Simulation summary

Within r²SCAN+rVV10, Ag3VSe4 in P-43m is found to have a rate of change of the band gap with pressure of 40.3 meV/GPa, a calculated slope of Eg versus the natural logarithm of volume of -0.96 eV, a calculated aV (lowest direct gap) of -1.61 eV and an incompressibility K of 23.9 GPa.